Al₂Ir₂Fe₂MnTi [I4̄] was studied in PET-OMat-S (machine-learned potential), where its formation energy equals -0.56 eV per atom.